alpha-cristobalite SiO2 (101) surface carrying 4.9 × 10¹⁴ single silanols/cm², band of the bend of OH bonded to Si and Ta (mixed with the Si-O stretch of OH bonded to Si and Ta; motion of the slab's own bonds; one mode per cell) at the reacting site before the step Ta-O-H* + HfCl4 → Ta-O-HfCl3* + HCl (earlier: TaCl5 binds at O-H and loses Cl as HCl, then H2O replaces the grafted group's Cl with OH, releasing HCl (four times)), 1.6 nm² cell by PBEsol (remark: such values missed their lab check in r2SCAN+rVV10) => harmonic wavenumber 915 cm-1
2H-aluminium nitride, B_Al–Mg_Al complex, charge +1, Cs symmetry, local vibrational mode: the 2nd highest of 2 by r2SCAN (remark: may lie within the host's longitudinal optical band) => harmonic wavenumber 937 cm-1, harmonic wavenumber (¹⁰B in place of ¹¹B at the defect's B) 962 cm-1
Ru(0001) surface with a (2×2) overlayer of O in hcp hollows at 0.25 ML coverage, band of the antisymmetric deformation of CH3 bonded to Si (mixed with the antisymmetric deformation of CH3 bonded to N; umbrella of CH3 bonded to N; 7 modes per cell) at the reacting site after the step SiMe3(NMe2) → SiMe3* + NMe2*, 1.0 nm² cell by PBEsol (remark: such values missed their lab check in r2SCAN+rVV10; the product may have lower forms) => harmonic wavenumber (intensity-weighted mean) 1374 cm-1
otherwise H-terminated Si(110), band of the bend of SiH bonded to three Si (8 modes per cell) beside the reacting site before the step SiCl4(g) → SiCl3* + Cl* (at two bonded surface atoms (bare Si and bare Si)), 1.3 nm² cell by r2SCAN+rVV10 => harmonic wavenumber (intensity-weighted mean) 626 cm-1, harmonic wavenumber with D in place of H 466 cm-1
hydroxyl-terminated α-Al2O3(0001) (15.3 μ-OH/nm²), band of the O-H stretch of weakly hydrogen-bonded OH bonded to two Al (the lower in wavenumber of 2 such; one mode per cell) at the reacting site before the step O-SiMe3* + TiCl4 → O-TiCl3* + SiMe3Cl (earlier: SiMe3(NMe2) binds at O-H and loses NMe2 as HNMe2), 1.4 nm² cell by PBEsol (remark: such values missed their lab check in r2SCAN+rVV10) => harmonic wavenumber 3716 cm-1
cubic yttrium(III) oxide (space group Ia-3, cubic), Si_Y–Va_O complex, charge +3, C1 symmetry, local vibrational mode: the 2nd highest of 4 by HSE06 at r2SCAN's lattice (remark: its lab check passed, but had no case like this) => harmonic wavenumber 811 cm-1
3C-carborundum (space group F-43m, cubic), N_i, 3C polytype, charge 0, C2v symmetry, local vibrational mode: the 2nd highest of 4, mostly of atoms other than the defect's N by RPBE at r2SCAN's lattice => harmonic wavenumber 1031 cm-1
α-gallium(III) nitride, Zn_Ga–Be_i complex, charge +1, Cs symmetry, local vibrational mode: the 3rd highest of 7, in a phonon gap by RPBE at r2SCAN's lattice (remark: its lab check passed, but had no case like this) => harmonic wavenumber 501 cm-1